{"formula": "rock-salt HfN", "xc": "LDA", "formation energy per atom [eV per atom]": -2.1, "measured": "formation enthalpy -369.4 kJ/mol (NaCl type)"}